Relaxed structures from a DFT study of one impact of a neutral 25 eV Cl atom on bare Si(100), with buckled dimers (p(2×2)); incident along the normal, on a line that passes 1.79 Å from Si at the top and 0.84 Å from Si 1.4 Å below the top

They can include metastable forms, forms that only their symmetry keeps from distorting, and reference structures, such as a clean host or a free molecule. Many lattices were held, and may come from another functional. Learned potentials proposed many of the starting structures, and made any amorphous part.

A slab after an impact (1 Cl, 32 H and 144 Si atoms, net moment 1 μB), relaxed in r2SCAN with the first 64 atoms held:
177
Lattice="10.8715 10.8715 0 -10.8715 10.8715 0 0 0 25.9" pbc="T T F"
H -1.903 3.509 2
H 3.515 3.532 2.007
H -0.791 4.62 2
H 4.622 4.638 2.007
H -4.622 6.233 2.007
H 0.791 6.251 2
H -3.515 7.339 2.007
H 1.903 7.362 2
H -7.338 8.945 2
H 3.533 8.945 2
H -1.92 8.968 2.007
H 8.951 8.968 2.007
H -6.227 10.056 2
H -0.814 10.074 2.007
H 4.644 10.056 2
H 10.057 10.074 2.007
H -10.057 11.669 2.007
H -4.644 11.687 2
H 0.814 11.669 2.007
H 6.227 11.687 2
H -8.951 12.775 2.007
H -3.533 12.798 2
H 1.92 12.775 2.007
H 7.338 12.798 2
H -1.903 14.381 2
H 3.515 14.404 2.007
H -0.791 15.492 2
H 4.621 15.51 2.007
H -4.622 17.105 2.007
H 0.791 17.123 2
H -3.515 18.211 2.007
H 1.903 18.234 2
Si 0 0 2.928
Si -2.718 2.718 2.928
Si 2.718 2.718 2.928
Si -5.436 5.436 2.928
Si 0 5.436 2.928
Si 5.436 5.436 2.928
Si -8.154 8.154 2.928
Si -2.718 8.154 2.928
Si 2.718 8.154 2.928
Si 8.154 8.154 2.928
Si -5.436 10.872 2.928
Si 0 10.872 2.928
Si 5.436 10.872 2.928
Si -2.718 13.589 2.928
Si 2.718 13.589 2.928
Si 0 16.307 2.928
Si -1.359 1.359 4.287
Si -4.077 4.077 4.287
Si 1.359 4.077 4.287
Si -6.795 6.795 4.287
Si -1.359 6.795 4.287
Si 4.077 6.795 4.287
Si -9.513 9.513 4.287
Si -4.077 9.513 4.287
Si 1.359 9.513 4.287
Si 6.795 9.513 4.287
Si -6.795 12.231 4.287
Si -1.359 12.231 4.287
Si 4.077 12.231 4.287
Si -4.077 14.948 4.287
Si 1.359 14.948 4.287
Si -1.359 17.666 4.287
Si -2.709 5.428 5.631
Si -0.016 8.162 5.643
Si 5.425 8.159 5.647
Si -8.152 10.876 5.625
Si 2.707 10.88 5.621
Si -5.449 13.592 5.644
Si 5.445 13.585 5.623
Si -2.716 16.304 5.621
Si 0.005 19.009 5.606
Si -0.003 2.721 5.658
Si 2.714 5.438 5.658
Si -5.428 8.158 5.654
Si -2.715 10.873 5.661
Si 8.155 10.873 5.655
Si -0.004 13.595 5.655
Si 2.732 16.303 5.656
Si 4.047 4.05 7.024
Si -1.378 4.078 7.018
Si -4.02 6.807 6.987
Si 1.327 6.804 6.995
Si -6.792 9.547 6.988
Si -1.35 9.518 7.035
Si 4.044 9.534 6.982
Si -9.505 12.211 6.99
Si 1.378 12.231 6.995
Si -4.077 12.258 7.001
Si 6.789 12.258 7.002
Si 4.134 14.946 6.996
Si -1.367 14.975 7
Si -4.086 17.631 6.967
Si 1.355 17.69 6.976
Si -1.353 20.329 6.957
Si -5.303 5.401 8.33
Si -8.142 8.164 8.316
Si 2.669 8.187 8.332
Si 5.382 10.924 8.326
Si 2.752 13.594 8.332
Si -5.415 16.265 8.339
Si -0.018 16.363 8.338
Si -2.735 18.99 8.308
Si 0.059 21.626 8.287
Si 2.651 2.712 8.406
Si -0.058 5.476 8.371
Si -2.716 8.162 8.41
Si -5.467 10.934 8.356
Si 0.04 10.874 8.377
Si -2.725 13.624 8.364
Si 8.162 13.567 8.403
Si -6.733 6.764 9.536
Si 3.992 6.726 9.566
Si 6.691 9.459 9.558
Si 9.51 12.028 9.574
Si 1.402 15.01 9.605
Si 1.158 4.012 9.715
Si -4.137 9.544 9.687
Si -1.343 12.254 9.669
Si -1.388 17.694 9.748
Si -3.982 4.107 9.838
Si -1.334 6.844 9.834
Si -9.447 9.502 9.757
Si 1.373 9.524 9.804
Si -6.8 12.284 9.782
Si 4.091 12.285 9.774
Si -4.07 14.948 9.792
Si 2.622 5.399 10.911
Si 5.35 8.087 10.885
Si 2.853 16.298 10.905
Si -0.122 2.467 11.016
Si -5.571 8.144 10.977
Si 8.067 10.69 10.967
Si -2.719 10.881 10.997
Si 0.05 13.664 10.954
Si 0 19.049 11.105
Si -0.001 8.225 11.244
Si -8.09 10.879 11.156
Si 2.735 10.92 11.155
Si -5.462 13.647 11.201
Si 5.439 13.673 11.154
Si -2.719 16.334 11.165
Si -2.643 5.503 11.303
Si -3.847 7.283 12.192
Si 1.462 17.591 12.211
Si 7.059 12.373 12.26
Si 4.048 4.291 12.427
Si 1.451 6.767 12.423
Si 6.66 6.833 12.375
Si 4.278 9.627 12.4
Si 1.255 12.246 12.446
Si -6.837 9.418 12.491
Si -1.452 9.632 12.517
Si -9.553 12.174 12.453
Si -4.083 12.181 12.471
Si -1.258 14.969 12.451
Si 4.24 15.218 12.515
Si -1.157 20.568 12.493
Si -1.664 2.323 12.844
Si 7.692 8.821 13.035
Si 2.248 14.251 13.036
Si 2.002 3.421 13.112
Si 3.545 7.556 13.129
Si -2.012 12.904 13.237
Si -1.585 4.577 13.295
Si 6.187 10.534 13.445
Si -4.892 10.243 13.497
Si 0.631 15.853 13.629
Si 2.127 19.429 13.662
Si -0.372 0.545 13.923
Si 0.642 5.094 13.88
Si 5.031 5.935 13.87
Si -3.184 8.659 13.875
Si -0.432 11.342 13.851
Si 2.288 17.31 14.541
Cl -2.845 5.074 14.896
